{"compound": "monoclinic Al4Y2Sr6O15", "space_group": "C2, No. 5", "method": "r2SCAN meta-GGA", "elastic stiffness C46 [GPa]": 3.9}
{"compound": "LaPdBi", "space_group": "F-43m", "method": "r²SCAN+rVV10 and r²SCAN", "elastic stiffness C11 [GPa]": 142, "elastic stiffness C12 [GPa]": 49.3, "elastic stiffness C44 [GPa]": 30.9}